Calculations on the Al–Ga complex (Al_Si–Ga_Si) in α-quartz silicon dioxide (P3221, No. 154) (lowest-energy configuration for each charge state) with DD-r²SCAN (remark: the supercell may bias an open shell's anisotropy; not checked against measurements) yield a minimum principal component of the elastic dipole tensor, charge state -1, Fermi level at the valence band maximum (positive for expansion) of 1.0 eV, an elastic dipole tensor, middle principal component, q = -1, E_F at VBM, positive if the defect expands the lattice of 3.5 eV and a largest eigenvalue of the defect force-dipole tensor at charge -1, with the Fermi level at the valence band edge (positive when the defect expands the lattice) of 7.8 eV.
Calculations on the reaction O-H* + O-SiH2(NEt2)* → (O)2SiH2* + HNEt2 (later ligand exchange; following O-H* + SiH2(NEt2)2 → O-SiH2(NEt2)* + HNEt2; the grafted Si is bonded to one O of the surface) on hydroxylated monoclinic HfO2(001) surface bearing 7.6 bridging OH per nm² (periodic cell with a 1.06 nm² cross section) with RPBE//r²SCAN+rVV10 (remark: r2SCAN+rVV10 missed its lab check on barriers) yield a barrier height ΔE‡ of 0.71 eV and a reverse barrier height measured from the adsorbed product state of 1.50 eV.
Calculations on an O atom (neighbours Ga at 1.87 Å (which has 4 O), Ga at 1.88 Å (5 O), Ga at 1.99 Å (4 O); 2.6 Å from the defect) at an O vacancy holding one H (charge 0; as H on metal; the missing O was bonded to 3 Ga; nearest metals Ga at 1.5 Å, Ga at 1.7 Å, Ga at 2.7 Å, Ga at 2.8 Å and Ga at 3.4 Å) in amorphous Ga2O3 with LAK on r²SCAN geometries (remark: a learned potential made the glass; this form is never the stable one in HSE06) yield a s-projected atomic spin population (PAW sphere) of 0.008 electrons and a n_p↑ − n_p↓ within the atomic PAW sphere of 0.041 electrons.
Calculations on an MFM capacitor at V = 0 (film: Pca21 Hf0.5Zr0.5O2 (001), both electrodes: TiN (111) with Ti termination) (8 cation planes thick, ordered alloy, rock-salt TiN strained to fit the film, abrupt single-domain model, polarization counted from cubic fluorite, with 1/2 O removed and 1/2 N added for each outermost cation at its top interface, polarized toward the top interface) with TASK on r²SCAN+rVV10 geometries (remark: the same calculation in HSE06 missed its lab check; the film became distorted at an interface) yield a Φ_n (P pointing away from the interface) of 1.22 eV, an electron barrier Φ_e at the interface with positive bound polarization charge of 0.75 eV, a hole SBH at the interface on the tail side of the polarization vector of 4.11 eV and a hole barrier Φ_h at the interface with positive bound polarization charge of 4.58 eV.
With r2SCAN, we obtain for the Cl–Ga complex (Cl_O–Ga_Al) in α-aluminum oxide (lowest-energy configuration for each charge state) (remark: not checked against measurements) a (+1/-1) level relative to the valence band maximum of 5.83 eV, a pressure coefficient of ε(+1/-1) − E_V of 32 meV/GPa and a pressure derivative of the (+1/-1) level depth below the conduction-band minimum of 17 meV/GPa.
With HSE06-D3(BJ)//r²SCAN+rVV10, we obtain for the etch step (*Si)2SiBr2 → the surface without it + SiBr2(g) (SiBr2 leaving; once the site has reacted with 1 HBr) on slab of Si(111) whose top-layer atoms are each capped with one H (periodic slab with a lateral area of 1.15 nm²) (remark: r2SCAN+rVV10 missed its lab check on barriers; the saddle may be that of another motion) a forward barrier height ΔE‡ of 2.78 eV, an activation energy of the reverse reaction starting from the adsorbed products of 0.20 eV and an overall activation barrier including desorption (largest uphill energy difference from any state to a later one) of 3.39 eV.
With harmonic transition-state theory on RPBE//rev-vdW-DF2, we obtain for the decomposition of surface-bound CH3CH2I to surface-bound C2H5 and I on Rh(111) with 9.9 coadsorbed CO per nm² (simulation cell of 1.01 nm² in the surface plane) (remark: the reactant is unbound in this method, so this means little) a log10(k_f/s⁻¹) at 200 °C of -1.1, a log10(k_f/s⁻¹) at 300 °C of 1.3 and a log10(k_f/s⁻¹) at 400 °C of 3.0.
Calculations on a bilayer of MoSSe (Se-Mo-S from the bottom) on MoSSe (S-Mo-Se from the bottom) in AbA BcB stacking (at -4% biaxial strain, sites lettered from the bottom, anions in capitals) with rev-vdW-DF2 (remark: not checked against measurements; sensitive to the choice of valence shells) yield a distance from the top atomic plane of the lower layer to the bottom atomic plane of the upper layer of 3.283 Å.